YCu3Ge (P4mm) by rev-vdW-DF2 → formation energy -0.32 eV/atom
B₄P₂AsSb (Amm2, orthorhombic), at 2.5 GPa by AM05 → volume 13.3 Å³/atom
In₃Ga₂P₃As₂ (Imm2, orthorhombic), (001) in-plane biaxial strain of +2% by HSE06 → volume 25.0 Å³/atom
SiSeS (P2/m, monoclinic) by HSE06+D3 → computed band gap 1.28 eV
BaMg2P2 (I4/mmm) by r²SCAN → bulk modulus 49 GPa
NaZnSeH (R-3m) by DSH → computed smallest direct gap 4.272 eV
ZrRhNiCu (Pmmm, orthorhombic) by PBEsol → volume 13.8 Å³/atom
SnCl₃ (C2/m, monoclinic) by r2SCAN+D3(BJ) → lattice constant a 6.501 Å, lattice constant b 11.23 Å, lattice constant c 7.789 Å, density 2.723 g/cm³, mean distance to the nearest neighbour 2.313 Å, β of the conventional cell 105.1 °
Zn₅S₂Te₃ (I-4m2, tetragonal) by MACE-MPA-0 (machine-learned potential) → volume 25.8 Å³/atom
MnRh₂Al₃ (P4/mmm, tetragonal) by TPSS → magnetic moment 0.38 μB/atom
RuNiIr (I4mm) by PBEsol (remark: without LO-TO splitting) → highest zone-center phonon 259 cm-1
W₂IrCo (I4/mmm, tetragonal), lattice fixed to that of W₂IrRh by PBEsol → density of states within about 0.2 eV of the Fermi level 0.523 states/eV per atom, mean Fermi velocity 6.026 10⁵ m/s, largest spin moment on one atom 0.000 μB, Drude plasma energy (mean over directions) 6.275 eV, Drude plasma energy (in the basal plane) 6.494 eV, Drude plasma energy (along c) 5.813 eV
InAlO₃ (R3m, rhombohedral), +0.5% uniaxial deformation along [11-20] by r2SCAN+rVV10 → computed smallest direct gap 3.118 eV
SrAuCuGe₂ (I-4m2, tetragonal) by HSE06 → density of states within about 0.2 eV of the Fermi level 0.274 states/eV per atom
antifluorite Mg₂C, (001) in-plane biaxial strain of +3% by SevenNet-0+D3(BJ) (machine-learned potential) → volume 13.4 Å³/atom
La₃Au₃BiSbPH₃ (R3, rhombohedral) by HSE06 → highest zone-centre vibration of the computed cell 1315 cm⁻¹, energy of mixing from La3Au3Bi2SbH3 and La3Au3SbP2H3 in the R3 structure -4.039 meV/atom
alpha-Zn2V2O7 (C2/c), -1.5% uniaxial strain along [001], other dimensions held by PBEsol (remark: without LO-TO splitting) → highest zone-center phonon 968 cm-1
SrCaZrPbO₆ (R3, rhombohedral) by PBEsol → elastic Debye temperature 435.6 K
Ti₃CoIr₂Al₆ (Cmmm, orthorhombic), at 20 GPa by HSE06 → lowest optical phonon at the zone centre (negative if imaginary) 129.6 cm⁻¹
LiAgGa2Se4 (I-4) by r2SCAN+D3(BJ) → static dielectric constant 8.9
InGa2N3 (Imm2) by PBEsol → computed smallest direct gap 0.685 eV
ZrNi₂P₂ (I4/mmm, tetragonal), (100) in-plane biaxial strain of -0.5% by HSE06 → volume 12.7 Å³/atom
Zn₂SbTe (P-6m2, hexagonal) by PBEsol → lowest optical phonon at the zone centre (negative if imaginary) 70.80 cm⁻¹
PdNO₂F₆ (Cmmm, orthorhombic), at 1.5 GPa by r2SCAN+D3(BJ) → lattice constant b 6.799 Å, lattice constant c 5.439 Å, density 3.758 g/cm³, mean distance to the nearest neighbour 1.645 Å